First-principles data

BLYP gives V3Nb3Pt2 (R32) (on the lattice of Ta3Nb3Pt2) a density of states within about 0.2 eV of the Fermi energy of 1.378 states/eV per atom, a DOS spin polarization near EF of 23.18 % and a largest atomic spin magnetic moment of 0.454 μ_B.
DFT (PBEsol) gives VMoSi2C4 (P3m1) a density of states within about 0.2 eV of the Fermi energy of 0.455 states/eV per atom, an arithmetic mean of the Voigt and Reuss shear moduli of 84.41 GPa, an E_Hill of 225.0 GPa, an elastic constant C11 of 352.0 GPa, an elastic constant C12 of 141.5 GPa and an elastic constant C13 of 157.1 GPa.
SOGGA gives YRh4P3 (P4/mmm) a density of states within about 0.2 eV of the Fermi energy of 0.419 states/eV per atom.
MS-PBEl gives NbCdGa2 (P4/mmm) (on the lattice of HfCdGa2) a density of states within about 0.2 eV of the Fermi energy of 0.580 states/eV per atom and a ⟨vF⟩ of 4.718 10⁵ m/s.